DFT results

We ran PW91 on the (010) face of Ni₂Pd₃PtSi₃ (Amm2) (21.1 Å thick layer) and found that its density of states within about 0.2 eV of the Fermi level is 0.263 states/eV per atom.
When Nb on the Ti site in ordered Hf₀.₅Ti₀.₅SeTe (P3m1) (on 1 of 4 sublattice sites) is calculated with DFT-PBE (remark: doubtful), the density of states within about 0.4 eV of the Fermi level is 0.366 states/eV per atom.
We ran DFT-PBEsol on Nb₂P₃Ta (Cc) and found that its volume is 16 Å³ per atom.
When W4Ta3Mo (Pm) is calculated with EAM (force field), the volume is 17 Å³ per atom.
We ran DFT-r2SCAN on AgSe₂Te (I4/mmm) (remark: doubtful: it includes the strain energy of another functional's geometry) and found that its energy of formation is 0.0 eV per atom.
We ran DFT-PBE on the (100) face of ZnZr₂ (I4/mmm) (4.9 Å thick layer) and found that its mean distance to the nearest neighbour is 2.934 Å, its distance between the film's outermost nuclei is 3.500 Å and its shortest distance between two atoms is 2.932 Å.
We ran PBE+D3 on ordered Ga₁.₅Al₀.₅NP (Cm) and found that its theoretical widest gap near the Fermi level is 0.379 eV and its theoretical gap between filled and empty levels is 0.379 eV.
When Cd on the Ga site in Al₂Ga₃InSb₆ (P31m) (on 1 of 9 sublattice sites) is calculated with DFT-PBEsol, the lattice constant a is 7.574 Å, the lattice constant c is 7.209 Å, the mean distance from the doped site to its 4 nearest neighbours is 2.758 Å and the change in volume per atom is 0.396 %.
When a neutral Mo-on-S antisite in 2H-MoSSe (P63mc) (24-atom cell) is calculated with rev-vdW-DF2, the mean outward shift of the defect site's first shell of neighbours is -0.058 Å and the largest shift of a host atom is 0.080 Å.
We ran PBE+D3(BJ) on Hg on the In site (site 1 of 6) in As₃In₆PSb₂ (P3m1) (4.17% Hg doping) and found that its density of states within about 0.4 eV of the Fermi level is 0.474 states/eV per atom.
We ran PET-OMat-S (machine-learned potential) on GeSi3 (P2/m) and found that its volume is 21 Å³ per atom.
We ran MACE-MPA-0 (machine-learned potential) on Al₃O₆Sc (R3) and found that its shear modulus (Hill average) is 112.4 GPa, its Young's modulus (Hill average) is 285.0 GPa, its elastic constant C11 is 392.9 GPa, its elastic constant C12 is 158.7 GPa, its elastic constant C13 is 107.2 GPa and its elastic constant C33 is 325.2 GPa.
When the (100) face of PbSn₄ (I4̄m2) (7.0 Å thick layer) is calculated with DFT-PBE, the work function is 4.0 eV.
We ran HSEsol on the (010) surface of Pb2ZrTiO6 (Amm2) (12.0 Å film) and found that its ionization potential is 6.2 eV.
We ran AM05 on Si5C3SnGe (Cm) and found that its density of states within about 0.4 eV of the Fermi level is 0.152 states/eV per atom.
When a neutral missing Ti atom (site 1 of 2) in N₅NbTi₄ (C2/m) (calculated in a cell of 30 atoms) is calculated with DFT-PBEsol, the density of states within about 0.4 eV of the Fermi level is 0.370 states/eV per atom.